First-principles data

When the reaction MoO2Cl2* → MoOCl2* + O* on Mo(110) precovered with 5.3 H per nm² (1.12 nm² cell) is calculated with harmonic transition-state theory on r²SCAN+rVV10//rev-vdW-DF2 (remark: the same calculation in rev-vdW-DF2 missed its lab check on clean surfaces' barriers; may be too fast, as any rise to the separated fragments isn't counted), the common logarithm of the reaction probability per surface collision from the gas phase at 300 °C, layer blocking not included is 0.0.
We ran harmonic transition-state theory on rev-vdW-DF2 on NH3* → NH2* + H* on EtCp-precovered Ir(111) (1.9 EtCp/nm²) (periodic surface cell of 1.61 square nanometres) (remark: this method missed its lab check on clean surfaces' barriers; any barrier to entering the layer is left out) and found that its common logarithm of the reaction probability per surface collision from the gas phase at 300 °C, layer blocking not included is -4.7.
When the reaction Ru(C2H5)Cp(CO)2* → Ru(C2H5)Cp(CO)* + CO* on Ru(0001) precovered with 3.8 NH per nm² (1.59 nm² cell) is calculated with harmonic transition-state theory on RPBE//rev-vdW-DF2 (remark: may be too fast, as any rise to the separated fragments isn't counted), the common logarithm of the reaction probability per surface collision from the gas phase at 300 °C, layer blocking not included is -12.0.
When the dissociation of adsorbed Rh(CH2CHCH2)3 into adsorbed Rh(CH2CHCH2)2(CH2CHCH) and H on O-precovered Rh(111) (5.1 O atoms per nm²) (periodic surface cell of 1.57 square nanometres) is calculated with harmonic transition-state theory on r²SCAN+rVV10//rev-vdW-DF2 (remark: the same calculation in rev-vdW-DF2 missed its lab check on clean surfaces' barriers; any barrier to entering the layer is left out; the slab's lower magnetic state isn't used; may be too fast, as any rise to the separated fragments isn't counted), the common logarithm of the reaction probability per surface collision from the gas phase at 300 °C, layer blocking not included is 0.0.
When the reaction Si3H8* → SiH3SiH2* + SiH3* on Mo/Si-terminated tetragonal MoSi2(110) is calculated with harmonic transition-state theory on optB88-vdW//rev-vdW-DF2 (remark: the same calculation in rev-vdW-DF2 missed its lab check on barriers; it probably has a faster way to split), the base-10 logarithm of the reactive sticking coefficient at 300 °C is 0.0.
When the reaction AlH2(acac)* → AlH(acac)* + H* on Al-terminated θ-CuAl2(001) (acac: acetylacetonate) is calculated with harmonic transition-state theory on RPBE//rev-vdW-DF2, the base-10 logarithm of the reactive sticking coefficient at 300 °C is -6.2.
We ran harmonic transition-state theory on r²SCAN+rVV10//rev-vdW-DF2 on the formation of Al(CH3)2* and H* from AlH(CH3)2* on the Al/Ni-terminated NiAl(110) slab with CO preadsorbed at a surface density of 8.5 nm⁻² (periodic surface cell of 0.94 square nanometres) (remark: the same calculation in rev-vdW-DF2 missed its lab check on clean surfaces' barriers; any barrier to entering the layer is left out) and found that its common logarithm of the reaction probability per surface collision from the gas phase at 300 °C, layer blocking not included is -0.3.
When the reaction SiH3Cl* → SiH3* + Cl* on Si-terminated C54-TiSi2(111) precovered with 10.3 Cl per nm² (periodic surface cell of 1.36 square nanometres) is calculated with harmonic transition-state theory on optB88-vdW//rev-vdW-DF2 (remark: the same calculation in rev-vdW-DF2 missed its lab check on clean surfaces' barriers; the layer has a lower arrangement that the search missed; the barrier may be too high, as the path starts above the reactants' lowest state; the surface itself rearranges; counts from the reactant's rearranged layer; the top may be too high, as its layer is in a higher form than the reactant's; may include a further rebuilding of the surface), the common logarithm of the reaction probability per surface collision from the gas phase at 300 °C, layer blocking not included is -23.4.
When the reaction Ni(iPr-amd)2* → Ni(CH3CH(CH3)NC(CH2)NCH(CH3)CH3)(iPr-amd)* + H* on Ni/Si-terminated NiSi(111) precovered with 2.6 H per nm² (1.54 nm² cell, iPr-amd: N,N'-diisopropylacetamidinate) is calculated with harmonic transition-state theory on r²SCAN+rVV10//rev-vdW-DF2 (remark: the same calculation in rev-vdW-DF2 missed its lab check on clean surfaces' barriers; the layer rearranges into a higher form than its reference, and a lower one may exist; may be too fast, as any rise to the separated fragments isn't counted), the common logarithm of the reaction probability per surface collision from the gas phase at 300 °C, layer blocking not included is 0.0.
When the reaction SiH2Cl2* → SiH2Cl* + Cl* on Si-terminated CoSi2(111) precovered with 6.3 CH2CHCH2 per nm² (1.12 nm² cell) is calculated with harmonic transition-state theory on r²SCAN+rVV10//rev-vdW-DF2 (remark: the same calculation in rev-vdW-DF2 missed its lab check on clean surfaces' barriers; the layer rearranges into a higher form than its reference, and a lower one may exist; the search may have missed a lower arrangement of the layer; only an estimate, as no saddle converged), the common logarithm of the reaction probability per surface collision from the gas phase at 300 °C, layer blocking not included is -66.9.